First-principles data

1. polar orthorhombic (Pca21) ZrO2 with Sc on 6.25% of the cation sites and compensating vacancies on 1.56% of the O sites, stress-free, one quasi-random Zr30Sc2O63 cell, single domain, axis 1 the long one and 3 along the polarization as counted from fluorite: r²SCAN+rVV10 e33^clamped-ion 0.62 C/m2, internal-strain contribution to the piezoelectric constant e33 -2.05 C/m2, elastic stiffness coefficient C33, clamped-ion contribution 420 GPa